Calculated properties

H-terminated Si(110) (one H per top-layer Si atom), F atom (in F2HN, which has no bond to the surface; bonded to N; one of 2 alike) of reacted NF3 (split into F2HN (with H from the slab, with no bond to the surface) and F (on Si)), at a coverage of 0.80/nm² by r²SCAN on r²SCAN+rVV10 geometries (remark: other products may be lower) → F Bader charge (ground state) -0.36 e
ordered Hf0.5Zr0.5O2 (Pc), Va_O–Va_O, on the O site with 2 Hf + 2 Zr neighbours at a mean 2.19 Å and the O site with 2 Hf + 2 Zr neighbours at a mean 2.19 Å, net spin 1 μB at charge +1 and 0 μB at charge 0, metastable configuration at charge +1 by HSE06 hybrid DFT → E(1+/0) - E_VBM 3.88 eV, donor ionization energy (1+/0) 1.74 eV
Al_Ga near the Al2O3/GaN(0001) interface, 3.5 Å into the GaN from interface 1, the Ga face, (0001), of GaN against Al2O3, at a site bonded to 4 N, Fermi level at the VBM of GaN, against fcc Al and α-Ga by HISS (remark: one site in one model; a hybrid's energy for a metal is a doubtful reference; not checked against measurements) → E^f (q = 0) -1.92 eV
amorphous In-Zn oxide (In:Zn = 5:1), Zn atom (neighbours O at 1.95, 2.03 and 2.06 Å; H at 1.67 Å; nearest metal In at 3.01 Å; 1.67 Å from the defect) at an O vacancy holding two H (charge +2; as one H on metal and a hydroxyl; the missing O was bonded to 2 In and 1 Zn; nearest metals Zn at 1.8 Å, In at 2.2 Å, In at 2.5 Å, In at 3.4 Å and In at 3.4 Å) by LAK ΔSCF on r²SCAN geometries (remark: not checked against measurements; a learned potential made the glass; without the cell's charged background, about 0.2 eV higher per unit of positive charge) → Zn 2p core-level binding energy shift relative to the Zn average in the defect-free film 0.65 eV
Mo(N(CH3)2)4/purge/Si3H8/purge thermal ALD process for Mo5Si3 on Mo5Si3(110) (Si termination), doses: 10 Pa for 2 s then 100 Pa for 10 s, with 5 s purges by a mean-field microkinetic model on r²SCAN+rVV10//rev-vdW-DF2 (worse than guessing on published processes) (remark: this model missed its lab check; growth from the precursor alone may be false; the model has no sink for the precursor's carbon, so any that stays limits growth; saturation is unsure, as dense layers rebuild the surface; no growth of Mo5Si3, with solid SiC favoured; that may be false, as this functional puts deposition too far uphill; the precursor alone deposits more if its residues can form a compound; not yet steady) → net GPC (Mo, 300 °C) 0.092 atoms/nm², net GPC (Si, 300 °C) 0.18 atoms/nm²
non-crystalline In-Zn oxide of metal composition In:Zn = 1:2, Zn atom (bonded to 4 O at 1.89 to 2.09 Å), defect-free, melt-quenched sample 7 by r2SCAN meta-GGA (remark: such values missed their lab check; a learned potential made the glass) → ⁶⁷Zn C_Q -28.6 MHz, quadrupolar asymmetry parameter ηQ 0.77
I loss from SiI3N(C(CH3)(NCH(CH3)2))(CH(CH3)2)* to give SiI2N(C(CH3)(NCH(CH3)2))(CH(CH3)2)* + I* on CoSi2(110) (Co/Si-terminated) by harmonic transition-state theory on RPBE//rev-vdW-DF2 (remark: a lower, chelated state may have been missed; further bonds break past the saddle; the reactant is unbound in this method, so this means little) → log₁₀ of the forward rate constant kf (s⁻¹) at 200 °C 10.1, log₁₀ of the forward rate constant kf (s⁻¹) at 300 °C 10.6, log₁₀ of the forward rate constant kf (s⁻¹) at 400 °C 11.1
rutile germanium dioxide, point defect Y_Ge, charge 0, spin 1/2, about Cs symmetry, nucleus: Ge with 6 O at 1.79 to 1.93 Å, 1.93 Å from the atom with the most spin by PBEsol on HSE06 geometries → germanium-73 quadrupole coupling constant (QCC) 22.2 MHz, site spin magnetisation (Voronoi-cell integration) -0.005 electrons
single Mn atom adsorbed on W(110) at a biaxial strain of −1.5% by RPBE (remark: the same calculation in r2SCAN+rVV10 missed its lab check on metal adatoms) → Eb of the adatom relative to the free atom (negative = bound) -3.078 eV
4H-silicon carbide, point defect S_Si, 4H polytype, charge -1, spin 1/2, on the quasi-cubic site of Si, about Cs symmetry, nucleus: C with 3 Si at 1.86 to 1.88 Å and 1 S at 1.92 Å, with the most spin, mean of 2 alike by HSE06 hybrid DFT → isotropic HFCC for ¹³C 119 MHz, b(¹³C) (where A∥ = a + 2b) 17.3 MHz, site spin magnetisation (Voronoi-cell integration) 0.202 electrons, atomic s spin population ρs (PAW sphere) 0.019 electrons, p contribution to the site's PAW-sphere spin magnetisation 0.099 electrons
the reaction Si2H6* → SiH3SiH2* + H* on Ni/Si-terminated NiSi(010) (axes b < a < c) by rev-vdW-DF2 (remark: this method missed its lab check; an adsorbate has partly split; further bonds break past the saddle) → barrier height from the adsorbed reactant to the transition state 0.25 eV
germanium, point defect Mg_Ge, at the measured lattice, charge -1, spin 1/2, about Cs symmetry, nucleus: Ge with 4 Ge at 2.45 Å, 3.88 Å from the atom with the most spin, mean of 2 alike by HSE06 hybrid DFT (remark: not fully relaxed; probably depends on the cell's size; sensitive to the k-mesh; the isotropic part lacks core polarization) → ⁷³Ge isotropic HF parameter a -2.26 MHz, b(⁷³Ge) (hyperfine tensor with A∥ = a + 2b) -2.33 MHz
the gas-phase ligand exchange Ir(acac)(cod) + Al(CH3)2Cl → Ir(cod)Cl + Al(acac)(CH3)2, acac: acetylacetonate, cod: 1,5-cyclooctadiene by PW6B95-D3(BJ)//ωB97X-D3(BJ) (remark: not checked against measurements; one step's saddle wasn't found in DFT) → H(TS) − ΣH(isolated starting reactants) at 298 K for step 2 of 2 on the singlet path -91.1 kJ mol⁻¹
Hf(HCl)CpNCl adsorbed on Hf/N-terminated HfN(100) by RPBE//rev-vdW-DF2 (remark: the same calculation in rev-vdW-DF2 missed its lab check; some starts fell apart, so it may be short-lived) → formation energy referenced to solid Hf and gas-phase CH4, HCl, NH3 and H2 3.85 eV
hydroxylated anatase TiO2(001), with 4.7 terminal OH per nm², reaction O-H* + O-Ti(OEt)3* → (O)2Ti(OEt)2* + EtOH (later ligand exchange; following O-H* + Ti(OEt)4 → O-Ti(OEt)3* + EtOH; the grafted Ti is bonded to one O and one OH of the surface), 1.28 nm² cell by transition-state theory on r²SCAN+rVV10 (remark: this method missed its lab check on barriers; a higher saddle may lie on the way; a lower path may exist; the products lie above the transition state) → log₁₀ of the first-order rate constant for barrier crossing at 100 °C, in s⁻¹ 3.6, log₁₀ of the first-order rate constant for barrier crossing at 200 °C, in s⁻¹ 5.8, log₁₀ of the first-order rate constant for barrier crossing at 300 °C, in s⁻¹ 7.2, log₁₀ of the first-order rate constant for barrier crossing at 400 °C, in s⁻¹ 8.2
hexagonal lanthanum oxide (P-3m1), point defect Co_La, total magnetic moment 3 μB for q = -1 and 2 μB for q = -2, metastable configuration at q = -1 by DD-r²SCAN (remark: it has rearranged away from the named sites) → E(1-/2-) - E_VBM 4.75 eV, E_CBM - E(1-/2-) 1.28 eV
t-phase Hf0.5Zr0.5O2 (space group P42/nmc) with 9.38 cation% Y and 9.38 cation% V, no applied stress, one SQS realization with cell contents Hf13Zr13Y3V3O64 by HSE06 on r²SCAN+rVV10 geometries (remark: not checked against measurements; the polar phase is strongly distorted) → HOMO offset relative to the polar orthorhombic Pca2_1 phase, with levels aligned at the anions 0.04 eV, CBM position referenced to the CBM of the polar Pca21 phase, using anion alignment 0.14 eV
N-decorated O vacancy near the interface of amorphous SiO2 on amorphous InGaZnO4 (interface model 2), d_int = 6.6 Å (in a-InGaZnO4, from interface #1) by HSE06 hybrid DFT (remark: one site in one model; the passivant doesn't stay bonded at the defect) → total spin moment in charge state +5 0.00 μ_B, closest-neighbor bond length of the N atom, to O, charge state +5 1.216 Å, partial charge of the nitrogen atom from intrinsic atomic orbitals, charge state +5 0.34 e
Cl-covered GaN(10-10) at a coverage of 12.2 Cl atoms/nm², starting from the clean surface, reaction 1/2 Cl2(g) → Cl(surface), surface area of 0.99 nm² per cell by r²SCAN+rVV10 (remark: not checked against measurements; a rebuilt layer, which a real surface needn't reach) → mean reaction energy between zero coverage and this coverage -1.49 eV, incremental reaction energy, averaged from 8.1 per nm² up to this coverage -1.11 eV
Cl transfer to the surface (WCl6* → WCl5* + Cl*) on the Si-terminated (112) slab of tetragonal WSi2 with a preadsorbed H layer of 7.2 atoms nm⁻², in-plane cell area 1.24 nm² by r²SCAN+rVV10//rev-vdW-DF2 (remark: the same calculation in rev-vdW-DF2 missed its lab check on clean surfaces' barriers; the layer rearranges into a higher form than its reference, and a lower one may exist; any barrier to entering the layer is left out; no saddle, and the path may rise further) → E_max(proposed path) − E(gas-phase reactant) -2.27 eV
non-crystalline In-Zn oxide of metal composition In:Zn = 1:5, O atom (bonded to 4 Zn; 2.84 Å from the defect) at an O vacancy holding one H (charge +1; as H on metal; the missing O was bonded to 4 Zn; nearest metals Zn at 1.9 Å, Zn at 2.0 Å, Zn at 2.0 Å, Zn at 2.6 Å and In at 3.0 Å) by r2SCAN meta-GGA (remark: such values missed their lab check; a learned potential made the glass) → ¹⁷O quadrupole coupling constant (C_Q) 4.07 MHz, quadrupolar asymmetry parameter ηQ 0.38
non-crystalline Ga-Zn oxide of metal composition Ga:Zn = 1:5, 60 Zn atoms, defect-free, melt-quenched sample 5 by r2SCAN meta-GGA (remark: such values missed their lab check; a learned potential made the glass) → average magnitude of the ⁶⁷Zn quadrupole coupling constant C_Q over all Zn atoms 23.2 MHz, average absolute ⁶⁷Zn NQCC (C_Q) across the 52 sites bonded to 4 O atoms 22.8 MHz, average absolute ⁶⁷Zn NQCC (C_Q) across the 6 sites bonded to 5 O atoms 18.7 MHz
H_i defect in amorphous In-Sn-Zn oxide, cation ratio In:Sn:Zn = 4:1:1, 150-atom model no. 1 by HSE06 (relaxed in HSE06) (remark: a learned potential made the glass; the activation energy is too high, to judge by measurements on In-Ga-Zn oxides) → long-range migration barrier from the lowest-energy site, charge state +1 1.26 eV
amorphous In-Ga-Zn oxide (In:Ga:Zn = 3:2:1), Ga atom (bonded to 4 O; 3.70 Å from the defect) at interstitial H (charge -1; as H on metal; nearest metals Zn at 1.7 Å, In at 1.8 Å, In at 2.6 Å, In at 3.3 Å and Ga at 3.7 Å) by r2SCAN meta-GGA (remark: not checked against measurements; a learned potential made the glass; usually not the lowest form at this charge; without the cell's charged background, about 0.2 eV higher per unit of positive charge; with the core hole its sign may differ) → initial-state Ga 1s binding energy relative to the average for gallium in the defect-free film -0.07 eV, initial-state Ga 1s core-level binding energy shift relative to the same atom in the defect-free structure 0.20 eV
[TiF2(OH)2(H2O)2]- (solvent: water), distorted octahedron, spin multiplicity 2 by B3LYP-D4/C-PCM with no outer waters → internuclear distance of the Ti–F bond 1.915 Å, r(Ti-OH) 1.979 Å, Ti–O(water) bond distance 2.349 Å
In_5/RuO2(110) (clean surface), energetically preferred 3D or upright adsorption geometry by GGA-PBEsol (remark: the slab's magnetism may be an artefact) → d_min(In-In) in the cluster 2.92 Å, shortest adsorbate–O(surface) distance 2.08 Å, net Bader charge of the cluster 2.87 e, net Hirshfeld spin moment of the cluster 0.0 μ_B, adhesion energy from a single-point free-cluster reference at the supported geometry (positive if bound) 7.95 eV
2H-MoTe2 (P63/mmc) with Nb on 2% of the Mo sites (2.6×10²⁰ cm⁻³), bulk layered crystal, periodic array of neutral dopants, at the undoped r2SCAN+rVV10 lattice, no spin-orbit coupling by LAK on r²SCAN+rVV10 geometries (remark: the same calculation in HSE06 missed its lab check) → Drude optical mass parallel to c for the rigid valence bands of the undoped host with the same number of holes 1.71 m_e, rigid-band in-plane (⊥ c) optical effective mass of the undoped host at the same hole density 0.971 m_e
the reaction Si3H8* → SiH3SiH2* + SiH3* on Si-terminated TaSi2(10-12) precovered with 11.8 Si per nm², 1.53 nm² cell by r²SCAN+rVV10//rev-vdW-DF2 (remark: not checked against measurements) → reaction energy with each species adsorbed separately -1.66 eV
an O vacancy with added NH near the interface of amorphous Al2O3 on ZnO(11-20), 0.5 Å into the amorphous Al2O3 from interface 1 by r2SCAN meta-GGA (remark: one site in one model; not checked against measurements) → binding energy of NH at the defect relative to a free NH radical (positive if bound), same charge 0 before and after 6.15 eV
reaction Ta((CH3)3CN)(HN(CH3)2)(N(CH3)2)2(NH2)* → Ta((CH3)3CN)(N(CH3)2)2(NH2)* + HN(CH3)2* on N-terminated ε-TaN(10-11) by RPBE//rev-vdW-DF2 (remark: the barrier may be too low, as DFT didn't follow the whole path; the top lies below the separated reactants or products) → barrier height from the adsorbed reactant to the transition state -0.10 eV
monoclinic gallium oxide, Fe_Ga–Be_Ga, charge 0, at a 6-fold site of Ga and a 4-fold site of Ga, C1 symmetry, local vibrational mode: the 2nd highest of 2 by HSE06 at r²SCAN's lattice (remark: its lab check passed, but had no case like this; may lie within the host's longitudinal optical band) → harmonic frequency 852 cm-1
amorphous multicomponent oxide with In, Ga and Zn cations in a mole ratio of 1:2:1, O atom (bonded to 2 In, 1 Ga and 1 Zn; to 1 In, 1 Ga and 1 Zn without the defect; 2.86 Å from the defect) at interstitial H (charge -1; as a hydroxyl; nearest metals Zn at 2.3 Å, Zn at 2.4 Å, Zn at 2.6 Å, Ga at 2.8 Å and Ga at 3.5 Å) by r2SCAN meta-GGA (remark: such values missed their lab check; a learned potential made the glass; metals trap two of the electrons, and in HSE06 such forms are almost never as stable as charge +1; includes a lasting rearrangement of the glass) → ¹⁷O quadrupole coupling constant (C_Q) 3.37 MHz, quadrupolar asymmetry parameter ηQ 0.34